{"formula": "otherwise H-terminated Si(001)-2×1", "case": "band of the twist of BH2 bonded to two Si (mixed with the wag of H bonded to B and Si; one mode per cell) at the reacting site after the step B2H6(g) → BH3* + BH3(g) (at the two atoms of one dimer (bare Si and bare Si)), 2.4 nm² cell", "xc": "r2SCAN+rVV10", "remark": "not checked against measurements; this method's intensities are noisy on Si and Ge, and weak ones by twofold or more; the product may have lower forms", "IIR per cell (E ⊥ surface) [km/mol]": 0.1}
{"formula": "a-InGaZnO4 (cooling rate 270 K/ps)", "case": "Zn atom (bonded to 4 O; 3.95 Å from the defect) at an O vacancy holding one H (charge -1; as H on metal; the missing O was bonded to 2 In and 1 Ga; nearest metals Zn at 1.7 Å, In at 2.0 Å, In at 2.5 Å, Zn at 3.0 Å and Ga at 3.5 Å)", "xc": "DFT (r2SCAN)", "remark": "not checked against measurements; a learned potential made the glass; it may ionize in a larger cell; metals trap two of the electrons, and in HSE06 such forms are almost never as stable as charge +1; without the cell's charged background, about 0.2 eV higher per unit of positive charge; with the core hole its sign may differ", "initial-state Zn 1s core-level shift (CLS) from the mean Zn binding energy in the defect-free film [eV]": 0.43, "initial-state zinc 1s core-electron binding energy minus that of the same atom without the defect [eV]": 0.25}
{"formula": "orthorhombic Pca2_1 HfO2 with Gd and Ti on 6.25% and 3.12% of the cation sites and compensating V_O on 1.56% of the O sites", "case": "stress-free, one quasi-random Hf29Gd2TiO63 cell, single domain, axis 1 the long one and 3 along the polarization as counted from fluorite", "xc": "DFT (LDA)", "remark": "not checked against measurements", "piezoelectric charge coefficient (d33) [pm/V]": -2.1, "piezoelectric charge coefficient (d31) [pm/V]": -1.0, "piezoelectric charge coefficient (d32) [pm/V]": -1.8, "piezoelectric charge coefficient (d15) [pm/V]": -0.8, "piezoelectric charge coefficient (d24) [pm/V]": 9.2, "thin-film piezoelectric coefficient d33,f along c, substrate-clamped [pm/V]": -3.04}
{"formula": "sapphire (alumina)", "case": "Rh on the Al site, neutral, 1e20 defects/cm³", "xc": "HSE06 (partly with r2SCAN force constants) + T-matrix and Boltzmann transport", "remark": "the same calculation in r2SCAN missed its lab check", "average phonon-defect scattering rate at 2 THz due to the mass difference only [ns⁻¹]": 0.75, "average phonon-defect scattering rate at 3 THz due to the mass difference only [ns⁻¹]": 6.1, "average phonon-defect scattering rate at 4 THz due to the mass difference only [ns⁻¹]": 45, "average phonon-defect scattering rate at 6 THz due to the mass difference only [ns⁻¹]": 180, "average phonon-defect scattering rate at 8 THz due to the mass difference only [ns⁻¹]": 79, "average phonon-defect scattering rate at 12 THz due to the mass difference only [ns⁻¹]": 41}
{"formula": "orthorhombic copper germanium selenide", "case": "r2SCAN structure, axes a < c < b", "xc": "DFT (r2SCAN)", "remark": "it has a gap, or nearly one, in some functional, so may be no metal", "ballistic-limit conductance per cross-sectional area, current crossing the (001) plane [×10¹⁵ S/m²]": 0.0521, "ballistic-limit conductance per cross-sectional area, current crossing the (100) plane [×10¹⁵ S/m²]": 0.0909, "ballistic-limit conductance per cross-sectional area, current crossing the (010) plane [×10¹⁵ S/m²]": 0.0314, "ballistic-limit conductance per cross-sectional area, current crossing the (110) plane [×10¹⁵ S/m²]": 0.0873, "ballistic-limit conductance per cross-sectional area, current crossing the (101) plane [×10¹⁵ S/m²]": 0.0813, "ballistic-limit conductance per cross-sectional area, current crossing the (011) plane [×10¹⁵ S/m²]": 0.0497}
{"formula": "amorphous indium gallium zinc oxide (In:Ga:Zn = 3:1:1 in atomic ratio) with interstitial oxygen", "case": "at a site where it rests at charge 0 as a peroxide ion, with O bonded to Ga at 2.08 Å, In at 2.11 Å, and O bonded to In at 2.18 Å, In at 2.24 Å, In at 2.43 Å, Fermi level at the conduction band minimum, against ½O2", "xc": "hybrid DFT (HSE06)", "remark": "a learned potential made the glass; not checked against measurements, and a related check on crystals missed; a single hole may be bound too weakly; one site in one model; a lower form of another sort isn't counted", "energy required to form the defect in charge state -1 [eV]": 0.40}
{"formula": "Sn in place of one Ti atom 1.0 Å below the Si-terminated C54-TiSi2(111) surface", "case": "axes a < b < c, Sn relaxes off the site", "xc": "BEEF-vdW on rescaled rev-vdW-DF2 geometries", "remark": "the same calculation in rev-vdW-DF2 missed its lab check on pure metals; the clean surface is partly reconstructed", "E_sub (Sn replacing Ti, solid α-Sn and solid Ti references) [eV]": 1.96, "ΔE_seg (this site minus the equivalent site at 4.7 Å depth) [eV]": -2.79}
{"formula": "C interstitial at SiO2/4H-SiC interfaces on the two polar faces", "case": "6.1 Å into the 4H-SiC from interface 2, the C face, (000-1), of 4H-SiC against SiO2, bonded to 1 C + 2 Si at charge +2, bonded to 4 Si at charge -2", "xc": "hybrid DFT (HSE06)", "remark": "one site in one model; a lower state of another sort isn't counted; this method missed its lab check", "vertical (+2 → +1) level relative to the valence band maximum of 4H-SiC [eV]": 1.32, "E(q = +1, geometry of q = +2) − E(q = +1, relaxed geometry) [eV]": 0.51, "vertical (+1 → +2) level relative to the valence band maximum of 4H-SiC [eV]": 0.31, "E(q = +2, geometry of q = +1) − E(q = +2, relaxed geometry) [eV]": 0.50, "offset ΔQ of the potential energy minima in the configuration coordinate diagram, +2/+1 [amu^½ Å]": 1.0}
{"formula": "gas-phase electron-impact dissociative ionization e + TaCl5(OH2) → TaCl5⁺ + H2O + 2e", "xc": "ωB97M-V//ωB97X-D3(BJ)", "remark": "not checked against measurements", "thermodynamic threshold (T = 0 K) [eV]": 11.04}
{"formula": "the Ni adatom on Al/Ni-terminated CsCl-type NiAl(110)", "case": "ideal cut", "xc": "DFT (r2SCAN)", "remark": "not checked against measurements; uses lower magnetic states in which it wasn't relaxed", "Vineyard attempt frequency across [001] [THz]": 8.3, "magnitude of the imaginary phonon frequency at the diffusion saddle point, across [001] [THz]": 2.6}
{"formula": "a shorted capacitor of tetragonal (P4mm) PbTiO3 (001) between Pt(001) electrodes", "case": "17 cation planes thick, ending in TiO2, fcc Pt strained to fit the film, abrupt single-domain model, with Zr in place of all the outermost cations at its top interface, polarized toward the top interface", "xc": "PBEsol on r2SCAN+rVV10 geometries", "remark": "the same calculation in HSE06 missed its lab check; a band edge is near the Fermi level in r2SCAN+rVV10, so carriers may spill into the film", "electron Schottky barrier height with polarization pointing away from the interface [eV]": 0.85, "electron barrier Φe at the interface with positive bound polarization charge [eV]": 1.55, "depth of the valence-band maximum below the electrode Fermi level (P away from the interface) [eV]": 0.87, "hole injection barrier at the electrode to which the polarization points [eV]": 0.18}
{"formula": "the gas-phase ion-pair formation e⁻ + IrO2F2 → IrOF2⁺ + O⁻ + e⁻", "xc": "ωB97M-V//ωB97X-D3(BJ)", "remark": "not checked against measurements", "thermodynamic threshold (T = 0 K) [eV]": 11.96}